Simulation summary

Within r2SCAN+rVV10 with HSE06 band edges, monolayer HfSe2 on TaS2 (remark: this method failed a lab check: a barrier's change between two contacts, against spectra) is found to have a φ_Bn of 1.111 eV and a φ_Bp of 0.025 eV. antimony(0001) deposited on 4H-type silicon carbide (11−20) was studied in r2SCAN+rVV10 with HSE06 band edges, where its φ_Bn equals 1.53 eV. Within r2SCAN with HSE06 band edges, a film of Ti2In5 on SiGe(001) (remark: this method failed its lab check) is found to have a φ_Bn of 0.62 eV and a φ_Bp of 0.42 eV. an amorphous Si0.9Al0.1O0.43N1.01 gate dielectric on gallium nitride was studied in r2SCAN with hybrid band edges (remark: a learned potential made the glass; this method failed a lab check: barrier for electrons), where its E_c(Si0.9Al0.1O0.43N1.01) - E_c(GaN) equals 2.451 eV. VPd3 on SiGe(001) was studied in r2SCAN with HSE06 band edges (remark: this method failed its lab check), where its φ_Bn equals 0.72 eV and its φ_Bp equals 0.32 eV. In experiments on Cu on SnO2, the Schottky barrier for electrons is 0.47 eV (298 K, photoresponse). copper(111) deposited on tin dioxide (110) was studied in r2SCAN+rVV10 with HSE06 band edges, where its φ_Bn equals -0.01 eV. an amorphous calcium oxide gate dielectric on Si3Ge was studied in r2SCAN with hybrid band edges (remark: a learned potential made the glass; this method failed its lab check), where its E_c(CaO) - E_c(Si3Ge) equals 1.379 eV and its E_v(Si3Ge) - E_v(CaO) equals 2.473 eV. tetragonal niobium phosphide (101) on orthorhombic silicon diselenide (010) was studied in r2SCAN+rVV10 with HSE06 band edges (remark: this method failed a lab check: a barrier's change between two metals on one substrate), where its φ_Bn equals 1.14 eV and its φ_Bp equals 1.51 eV. fluorite-type praseodymium dihydride (111) on CaFe2O4-type strontium yttrium oxide (001) was studied in r2SCAN+rVV10 with HSE06 band edges (remark: this method failed a lab check: a barrier's change between two metals on one substrate; 4f levels left out), where its φ_Bn equals 0.68 eV and its φ_Bp equals 4.62 eV. A15 Nb3Au(111) on monoclinic vanadium pentoxide (001) was studied in r2SCAN+rVV10 with HSE06 band edges (remark: this method failed a lab check: a barrier's change between two metals on one substrate), where its φ_Bn equals 0.27 eV and its φ_Bp equals 2.56 eV. Within r2SCAN+rVV10 with HSE06 band edges, cubic calcium(110) on rhombohedral KErTe2(10-14) (remark: this method failed a lab check: a barrier's change between two metals on one substrate; 4f levels left out) is found to have a φ_Bn of 0.16 eV and a φ_Bp of 1.48 eV. orthorhombic Pd3Te2(010) on cubic antiperovskite Ca3PN(110) was studied in r2SCAN+rVV10 with HSE06 band edges (remark: this method failed a lab check: a barrier's change between two metals on one substrate), where its φ_Bn equals 1.57 eV and its φ_Bp equals 0.05 eV. Within r2SCAN+rVV10 with HSE06 band edges, Fd-3m Fe3O4(100) on C2/m Al2O3(100) (remark: this method failed a lab check: a barrier's change between two metals on one substrate) is found to have a φ_Bn of 2.35 eV and a φ_Bp of 4.29 eV. Within r2SCAN+rVV10 with HSE06 band edges, Fm-3m Ni(110) on Pnma LaYO3(100) (remark: this method failed a lab check: a barrier's change between two metals on one substrate) is found to have a φ_Bn of 2.74 eV and a φ_Bp of 3.62 eV. Within r2SCAN with HSE06 band edges, a film of tantalum monoboride on InGaP2(001) (remark: this method failed its lab check) is found to have a φ_Bn of 0.97 eV and a φ_Bp of 0.77 eV. Within r2SCAN with HSE06 band edges, a film of vanadium monoboride on AlGaSb2(001) (remark: this method failed its lab check) is found to have a φ_Bn of 0.25 eV and a φ_Bp of 0.60 eV. antimony(0001) deposited on zinc fluoride (100) was studied in r2SCAN+rVV10 with HSE06 band edges, where its φ_Bn equals 0.67 eV. Within r2SCAN with HSE06 band edges, a film of ZrGa on cadmium selenide (0001) (remark: this method failed its lab check) is found to have a φ_Bn of -0.50 eV and a φ_Bp of 1.92 eV. Within r2SCAN+rVV10 with HSE06 band edges, Rh(001) on WO3(010) (monoclinic tungsten trioxide structure) is found to have a φ_Bn of 0.05 eV. a film of Sc2Sb on 3C-SiC(110) was studied in r2SCAN with HSE06 band edges (remark: this method failed its lab check), where its φ_Bn equals 0.55 eV and its φ_Bp equals 1.67 eV. a film of dizirconium silicide on silicon(111), with interfacial Pd was studied in r2SCAN with HSE06 band edges (remark: this method failed its lab check), where its φ_Bn equals 0.47 eV and its φ_Bp equals 0.64 eV. Within r2SCAN with hybrid band edges, an amorphous P2Zr2O9 gate dielectric on gallium arsenide (remark: a learned potential made the glass; this method failed its lab check) is found to have an E_c(P2Zr2O9) - E_c(GaAs) of 2.627 eV and an E_v(GaAs) - E_v(P2Zr2O9) of 3.757 eV. Within r2SCAN with HSE06 band edges, a film of Yb3Si5 on InGaP2(001) (remark: this method failed a lab check: a barrier's change between two contacts on one III–V crystal; this method failed a lab check: a barrier's change between two nitrides or other such compounds on Si or Ge) is found to have a φ_Bn of 0.18 eV and a φ_Bp of 1.55 eV. Within r2SCAN+rVV10 with HSE06 band edges, Pm-3m RuAl(111) on Pnnm FeP2(010) (remark: this method failed a lab check: a barrier's change between two metals on one substrate) is found to have a φ_Bn of 0.41 eV and a φ_Bp of 1.21 eV.